When Al(C$_2$H$_5$)Cl* → Al(C$_2$H$_5$)* + Cl* on the Al-terminated D0₂₃ ZrAl$_3$(110) surface is calculated with RPBE//rev-vdW-DF2 (remark: this method puts whole depositions too far uphill), the reaction energy with each species adsorbed separately is -0.13 eV.
When CH$_3$CH$_2$I* → CH$_3$CHI* + H* on Ru(0001) precovered with 0.6 cymene nm⁻² (1.59 nm² cell, cymene: p-cymene) is calculated with RPBE//rev-vdW-DF2 (remark: not checked against measurements), the reaction energy with each species adsorbed separately is 1.77 eV.